Computed values

With a mean-field microkinetic model on RPBE//rev-vdW-DF2 (worse than guessing on published processes), we obtain for the Nb(N(CH3)2)5/purge/SiH3CH3/purge thermal ALD process for NbSi2 on NbSi2(10-12) (Si termination) (doses: 10 Pa for 2 s then 100 Pa for 10 s, with 5 s purges) (remark: this model missed its lab check; growth from the precursor alone may be false; the model has no sink for the precursor's carbon, so any that stays limits growth; saturation is unsure, as dense layers rebuild the surface; no growth of NbSi2, with solid C favoured; that may be false, as this functional puts deposition too far uphill; not yet steady) a net growth per cycle (GPC) of Nb at 300 °C of 0.00 atoms/nm² and a net growth per cycle (GPC) of Si at 300 °C of 0.00 atoms/nm².